Computed values

According to r²SCAN on r²SCAN+rVV10 geometries, a surface Ga atom (bonded to 3 As, and to C of the adsorbate; 0.1 Å below the adsorbate-free surface's top heavy atom) beside reacted GaEt3 (split into C4H10Ga (on As) and C2H5 (on Ga)) on pristine GaAs (110) facet (coverage 0.74 per nm²) (remark: other products may be lower) has a Bader charge of Ga (ground state) of 0.88 e and a Bader charge of Ga (with the core hole, counting its charge) of 0.87 e.
According to DFT (r2SCAN), interstitial H next to interstitial H in zinc-blende GaP [F-43m] (charge 0) has a Bader charge of Ga (mean over 4 atoms 2.4 Å from the defect's centre) of 0.81 e, a Bader charge of P (mean over 3 atoms 2.7 Å from the defect's centre) of -0.80 e, a Bader charge of P (mean over 3 atoms 2.8 Å from the defect's centre) of -0.79 e and a Bader charge of Ga (mean over 4 atoms 4.5 Å from the defect's centre) of 0.80 e.
According to DFT (r2SCAN), vacancy-mediated Ga diffusion in RuAl [#221] (on Ru's site, paired with a vacancy of Ru) has a Bader charge of Ga (in the lowest state) of -0.50 e, a magnetic moment of Ga (in the lowest state) of 0 μB, a relaxation volume (in the lowest state) of 1.7 Å³, a shortest Ga-Al distance (in the lowest state) of 2.67 Å and a shortest Ga-Ru distance (in the lowest state) of 2.77 Å.
At the DFT (r2SCAN) level, a Ga substitutional on Al in RhAl [#221] shows a Bader charge of Ga of 0.60 e, a magnetic moment of Ga of 0 μB, a relaxation volume of 0.6 Å³, a shortest Ga-Rh distance of 2.58 Å and a shortest Ga-Al distance of 2.99 Å.
At the r²SCAN on r²SCAN+rVV10 geometries level, a Ga atom (in C2H6Ga; bonded to 2 C, and to 4 W of the surface) of the adsorbed product of the step GaMe3 → GaMe2* + Me* on pristine tungsten (110) substrate (coverage 0.88 per nm²) (remark: the product may have lower forms) shows a Bader charge of Ga (ground state) of 0.52 e, a Bader charge of Ga (with the core hole, counting its charge) of 0.41 e and an adsorbate's gain of Bader electrons with the core hole (which overstates the charge transfer) of 1.03.